- Zr₂Ga [P6₃/mmc]: HSE12s calculated band gap 0.00 eV; vs observed: Zr2Ga (C16, I4/mcm): band gap = 0 eV (a metal, no gap)